DFT results

crystal; case; functional; mean distance from C to 3 Si neighbours (for the defect's C, 64-site cell, one k-point) [Å]
diamond cubic silicon; Au_Si-Cᵢ, charge -2, Cs symmetry; HSE06 at r2SCAN's lattice; 1.830